Simulation summary

Compound, Symmetry, Functional, Mean atomic volume [Å³/atom]
tetragonal intermetallic Co₈Ni, I4/mmm, r²SCAN, 10.8
orthorhombic zirconium tin oxide ZrSn₁₅O₃₂, Fmmm, r²SCANh, 12.0
BaSr7Nb16O32, Cm, r²SCANh, 13.4
tetragonal Cu₃SbTe₄, I4̄2m, HSE06+D3, 26.5
tetragonal Zn₃₂O₁₆TeSe₁₅, I4̄, r²SCANh, 16.5
orthorhombic intermetallic Y₃Ag₄Zn₄, Immm, r²SCAN, 20.2
trigonal Sr₃Al₃TaSi₂O₁₄, P321, r²SCAN, 12.8
TiTaC2, R-3m, r²SCAN, 10.6
MoBe4Cd3Sn8P16, I-4, r²SCAN, 22.4
trigonal Sn₂As₂Te₅, P3̄m1, vdW-DF-cx, 28.9
tetragonal zinc beryllium sulfide Zn₄BeS₅, I4̄m2, r²SCAN, 18.5
CdBiSb, C2/m, r²SCAN+rVV10, 30.0
orthorhombic scandium nickel boride ScNi₃B₂, Imma, r²SCAN, 10.2
trigonal BaSiTeO₆, P312, HSE06, 13.9
Al16Si8Se7S, I-4, r²SCANh, 23.1
monoclinic zirconium nitride Zr₈N₇, C2/m, r²SCAN, 12.9